DFT results

With r²SCAN on r²SCAN+rVV10 geometries, we obtain for one Cl2 molecule in low-density amorphous SiO2 network (remark: not checked against measurements; the glass is a bond-switching model) a permeation energy barrier ΔE_perm (top of the easiest pathway through the glass, with the free gas as zero), median value for 5 cells of 0.26 eV and a median Ea for diffusion (highest transition state on the easiest route through the glass vs. the most stable site, n = 5 cells) of 0.46 eV.

Calculations on one Ne atom in organosilicate glass (SiCOH) with CH2 as a quarter of its bridges (modelled as Si32C16O48H32) with PBE0-D3(BJ) on r²SCAN+rVV10 geometries (remark: not checked against measurements; the glass is a bond-switching model) yield a permeation energy barrier ΔE_perm (top of the easiest pathway through the glass, with the free gas as zero), median value for 5 cells of 0.28 eV and a median Ea for diffusion (highest transition state on the easiest route through the glass vs. the most stable site, n = 5 cells) of 0.35 eV.

With PBE0-D3(BJ) on r²SCAN+rVV10 geometries, we obtain for one Ar atom in methyl-terminated OSG (SiCOH) with Me/Si ≈ 0.67 (Si27C18O45H54 cell) (remark: not checked against measurements; the glass is a bond-switching model; in some cells what the saddle joins is unconfirmed, or the top is approximate, as no saddle converged) a permeation energy barrier ΔE_perm (top of the easiest pathway through the glass, with the free gas as zero), median value for 5 cells of 0.19 eV and a median Ea for diffusion (highest transition state on the easiest route through the glass vs. the most stable site, n = 5 cells) of 0.37 eV.